Simulation summary

[r2SCAN-D4/SMD//B3LYP-D4] reaction H2O + Si(OH)3(SnH3) → Si(OH)4 + SnH4 in aqueous solution, undissociated molecules at 1 mol/L in pure water, no explicit solvent (remark: checked against only a few measurements): Gibbs energy of reaction at 25 °C = -105.2 kJ/mol
[rev-vdW-DF2] reaction Ti(HN(CH3)2)(N(CH3)2)2Cp(NH)* → Ti(N(CH3)2)2Cp(NH)* + HN(CH3)2* on N/Ti-terminated TiN(100) (remark: this method missed its lab check; the barrier may be far too high, as the path may not begin at the reactant's lowest pose): activation barrier from the adsorbed reactant = 1.36 eV
[RPBE on rescaled r2SCAN geometries] hexagonal Ru (P63/mmc, hexagonal), freestanding 0.23 nm thick membrane with (10-10) surface orientation, made, 2 atomic layers, both faces Ru-terminated and cut 0.78 Å above the next layer, 300 K, current along [1-210] (remark: not checked against measurements; the relaxation wasn't fully converged): ballistic conductance per width = 6.85 G₀/nm, ballistic conductance per cross-sectional area = 2.24 ×10¹⁵ S/m², ratio to the bulk's ballistic conductance per area = 1.56, ratio to the bulk's conductivity (at the same constant relaxation time) = 1.39, share of the ballistic conductance in the majority spin channel = 42 %
[ωB97M-V//ωB97X-D3(BJ)] gas-phase dissociation AlMe2F → AlMe2 + F (remark: not checked against measurements): bond dissociation energy at 0 K = 6.97 eV
[RPBE on r2SCAN geometries] tetragonal TiAl3 (I4/mmm, tetragonal), Mn substitutional on Al, the lowest of the inequivalent sites, rich limits set by the pure elements or spontaneous vacancies, ignoring other compounds (remark: not checked against measurements): solution energy (Ti-rich, Mn from bulk Mn) = 0.31 eV, solution energy (Al-rich, Mn from bulk Mn) = 0.83 eV
[ωB97M-V//ωB97X-D3(BJ)] gaseous Ga(NEtMe)2, name: bis(ethylmethylamido)gallium: change in the cation's energy on relaxing from the neutral's geometry = -1.33 eV, change in the anion's energy on relaxing from the neutral's geometry = -0.60 eV
[transition-state theory on rev-vdW-DF2//r2SCAN+rVV10] OH-terminated amorphous HfO2 (6.7 OH nm⁻²), reaction C3H9Si* + H2O → C3H10OSi + H* at a full inhibitor layer of chlorotrimethylsilane (bound by SiMe3Cl + H* → SiC3H9* + HCl; 2.5 per nm²), 1.19 nm² cell, gas at 10 Pa (remark: r2SCAN+rVV10 missed its lab check on layers' densities and losses; one patch of a glass that a learned potential made; with estimated vibrations): log10 of the rate constant of the reaction from the adsorbed state in s⁻¹ (250 °C) = -6.7
[BEEF-vdW on rescaled rev-vdW-DF2 geometries] Ni in place of one Pt atom in the top plane of the Pt(111) surface (remark: the same calculation in rev-vdW-DF2 missed its lab check on pure metals): substitution energy (Ni taken from ferromagnetic solid Ni, Pt returned to solid Pt) = 0.29 eV
[HISS] Cl_O in amorphous In-Ga-Zn-O (In:Ga:Zn = 4:2:3), at an O site originally bonded to Ga at 1.89 Å, Ga at 1.92 Å, In at 2.29 Å, In at 2.30 Å, Fermi level at the conduction band minimum, against ½Cl2 and ½O2 (remark: a learned potential made the glass; not checked against measurements; one site in one model): formation energy (charge +1) = 2.73 eV
[DD-PBE0] N on O's site in amorphous In-Ga-Zn oxide (In:Ga:Zn = 2:1:1), mean over sites (remark: a learned potential made the glass; not checked against measurements, and a related check on crystals missed; a single hole may be bound too weakly): effective correlation energy U = -0.06 eV
[HSE06 on r2SCAN geometries] amorphous InZnO_x (In/Zn = 1/3), In atom (bonded to 6 O; 3.59 Å from the defect) at an O vacancy holding two H (charge +2; as one H on metal and a hydroxyl; the missing O was bonded to 2 In and 2 Zn; nearest metals Zn at 1.8 Å, Zn at 2.3 Å, In at 2.5 Å, In at 2.6 Å and Zn at 2.8 Å) (remark: such values missed their lab check, which had only other elements; a learned potential made the glass): quadrupole coupling C_Q of ¹¹⁵In = -330 MHz
[ωB97M-V without VV10//ωB97X-D3(BJ)] gaseous Sn(SiCl3)Cl3, name: trichloro(trichlorosilyl)tin (remark: not checked against measurements): mean static electronic polarizability = 21.9 Å³
[r2SCAN] In-Ga-Zn oxide (amorphous, 2:1:3 metal atomic ratio), O atom (bonded to 2 In and 2 Zn; to 2 In and 1 Zn without the defect; 3.80 Å from the defect) at an O vacancy (charge 0; the missing O was bonded to 2 In and 2 Zn; nearest metals Zn at 1.6 Å, In at 1.7 Å, In at 2.4 Å, Zn at 2.4 Å and Zn at 3.7 Å) (remark: such values missed their lab check; a learned potential made the glass; the sign means little, as η is near 1): quadrupole coupling C_Q of ¹⁷O = 3.32 MHz, field-gradient asymmetry η = 0.93
[HSE06-D3//r2SCAN+rVV10] Hf(OiPr)4 adsorbed on amorphous SiO2 with 4.1 Si-CH3 per nm², coverage 0.34 per nm², reacted: split into HfC9H21O3 (on O) and C3H7O (on Si), 1 Hf-O bond opened (remark: not checked against measurements; one small patch, and a learned potential made the glass; counts from the monomer, though the vapour can be largely dimers; other products may be lower): reactive adsorption energy from the gas (negative if exothermic) = -1.52 eV
[HSE06] c-In2O3, In vacancy, on the In site with 6 O neighbours at a mean 2.19 Å, net spin 3 μB at charge +2 and 2 μB at charge +1 (remark: the same atoms are lower as another defect; the spin is unsure; from an extrapolated curve; such barriers missed their lab check, and real ones can be far lower): classical capture barrier from the configuration-coordinate curves (electron capture at charge +2) = 0.19 eV
[PBEsol] O vacancy in a stack of monoclinic HfO2(010) sandwiched between Mo(110) electrodes, 2.2 Å from the electrode's outer plane at interface 2, at a site bonded to 2 Hf + 1 Mo, 9.4×10¹³ per cm² (remark: one site in one model; not checked against measurements): formation energy at the electrode's Fermi level (against O2 molecules) = 4.49 eV, scavenging energy to move this site's O into the electrode (negative if favourable) (between the electrode's inner atoms) = 3.62 eV, energy to move this site's O to the nearer interface (negative if favourable) = -0.15 eV